Simulation summary

gaseous B(NH2)2, name: diamidoboron by binary-encounter-Bethe (BEB) theory on G0W0 levels//ωB97X-D3(BJ) (remark: not checked against measurements) => total electron-impact ionization cross section at 8 eV 0.0166 Å², total electron-impact ionization cross section at 10 eV 0.306 Å², total electron-impact ionization cross section at 12 eV 0.795 Å², total electron-impact ionization cross section at 15 eV 1.66 Å², total electron-impact ionization cross section at 20 eV 3.16 Å², total electron-impact ionization cross section at 30 eV 5.45 Å²